When CH4 in I-43m is calculated with HSE06+D3 (remark: doubtful: two programs disagree under rVV10), the lowest q = 0 optical phonon frequency ν_opt (minus sign if imaginary) is 149.2 1/cm.
We ran r2SCAN+D3(BJ) on H2HgNCl in Pmma (-1% axial strain in the [010] direction) and found that its lowest q = 0 optical phonon frequency ν_opt (minus sign if imaginary) is 45.66 1/cm.